Computed values

Calculations on the etch step (*O)SiF3 + HF(g) + NH3(g) → *OH + NH3(g) + SiF4(g) (HF breaking the last Si-O back bond, with NH3 as the proton's relay; once the site has reacted with 2 HF) on amorphous SiO2 with 4.1 F per nm² (at the Si that starts bonded to F at 1.56, F at 1.57, F at 1.57 and O at 1.60 Å, whose 1.60 Å bond breaks, 1.45 nm² cell) with HSE06-D3(BJ)//r2SCAN+rVV10 with a ωB97M-V cluster correction (remark: r2SCAN+rVV10 missed its lab check on barriers; a barrierless path may exist; a higher saddle may lie on the way; a proton is already shared or passed in the adsorbed state; one patch of a glass that a learned potential made; one site of one small amorphous model; the saddle covers only a later part of the step; the surface is metastable, as it has a lower form) yield an activation barrier (from the adsorbed state) of 0.73 eV and an overall barrier (largest rise from any state to a later one, desorption included) of 1.34 eV.
Calculations on the etch step (*Si)3SiBr + Cl(g) → Si-Cl-Si, with the radical bridging the two atoms whose bond has parted (Cl• breaking the Si-Si back bond) on Si(111) terminated with one Br per outermost Si atom (surface area of 1.15 nm² per cell) with r2SCAN+rVV10 (remark: this method missed its lab check on barriers; a higher saddle may lie on the way; a lower path may exist; any barrier to the etchant's arrival is left out; semilocal DFT tends to lower or remove radicals' barriers; the gas has taken charge in one state, which semilocal DFT tends to put too low; the saddle covers only a later part of the step) yield an activation barrier (from the adsorbed state) of 1.11 eV.
With HSE06-D3(BJ)//r2SCAN+rVV10, we obtain for the etch step (*Ge)2(*GeH)Ge(NH2) + H2O(g) → (*Ge)2Ge(NH2)(OH) + *GeH2 (H2O breaking the Ge-Ge dimer bond) on (2×1)-reconstructed Ge(100) surface with each dimer atom capped by a single H (simulation cell of 1.28 nm²) (remark: r2SCAN+rVV10 missed its lab check on barriers) an activation barrier (from the adsorbed state) of 1.31 eV, a transition-state energy (relative to the separated reactants) of 0.91 eV and a reverse barrier of 0.96 eV.
Calculations on the reaction N-Ti(NMe2)3* + N2H4 → N-Ti(NMe2)2(NHNH2)* + HNMe2 (co-reactant's ligand exchange; following N-H* + Ti(NMe2)4 → N-Ti(NMe2)3* + HNMe2; the grafted Ti is bonded to one NH of the surface) on (0001) surface of β-Si₃N₄ covered with NH₂ (6.0 nm⁻²) and NH (6.0 nm⁻²) (in-plane supercell area of 1.50 nm²) with HSE06-D3(BJ)//r2SCAN+rVV10 with a CCSD(T) cluster correction (remark: r2SCAN+rVV10 missed its lab check on barriers) yield an activation barrier (from the adsorbed state) of 1.12 eV, a transition-state energy (relative to the separated reactants) of 0.45 eV, a reverse barrier (from the adsorbed products) of 0.42 eV and an overall barrier (largest rise from any state to a later one, desorption included) of 1.12 eV.